Simulation summary

Within DFT-HSE06, Nb2TiBaO8 (No. 12) is found to have a computed band-gap energy of 4.54 eV.
SnMnF4 (No. 109) was studied in DFT-HSE06, where its computed band-gap energy equals 4.61 eV.